DFT results

Q: What does PET-MAD-S 1.6+D3(BJ) (machine-learned potential) give for AlSeCl (space group P3m1)?
A: The G<sub>VRH</sub> is 14.72 GPa, the E<sub>Hill</sub> is 37.27 GPa, the single-crystal elastic constant C11 is 75.88 GPa, the single-crystal elastic constant C12 is 24.83 GPa, the single-crystal elastic constant C13 is 5.43 GPa and the single-crystal elastic constant C33 is 37.59 GPa.

Task: estimate the DFT (LDA) result for SnGa<sub>5</sub>Ba<sub>5</sub> (space group P-6m2).
Answer: density of electronic states g(E) within roughly 0.4 eV on either side of the Fermi level 0.413 states/eV per atom

Task: estimate the PBEsol+SOC result for Ni<sub>6</sub>SnMn (space group Fm-3m) (remark: doubtful: it includes the strain energy of another functional's geometry).
Answer: excess enthalpy over a mechanical mixture of Pm-3m MnNi<sub>3</sub> and Pm-3m SnNi<sub>3</sub> 42.07 meV/atom

Task: estimate the DFT (r2SCAN) result for V substituting for Zr in Zr2Ag3 (space group I4/mmm) (1 in 10).
Answer: a-axis length 3.358 Å, lattice parameter c 17.19 Å, average of the 14 shortest interatomic distances from the doping site 3.155 Å and change in average atomic volume -1.355 %

Task: estimate the r2SCAN+rVV10 result for Se-site Sn (next to 2 Cu and 2 Ge) in orthorhombic copper germanium selenide (space group Imm2) (sublattice concentration 1/15).
Answer: density of electronic states g(E) within roughly 0.4 eV on either side of the Fermi level 0.214 states/eV per atom

Task: estimate the rVV10 result for a thin (100)-oriented layer of FeCuSb (approx. thickness 8 Å, Au instead of the outermost Cu).
Answer: net magnetization 0.74 μ_B/atom

Task: estimate the BEEF-vdW result for Ni<sub>3</sub>Ge<sub>2</sub> (space group Pmma) (remark: doubtful: it includes the strain energy of another functional's geometry).
Answer: formation energy -0.25 eV per atom

Task: estimate the MS-B86bl result for a (11-20) slab of ZnAg<sub>2</sub>Sr (space group R3m) (4.5 Å thick film).
Answer: density of electronic states g(E) within roughly 0.2 eV on either side of the Fermi level 0.322 states/eV per atom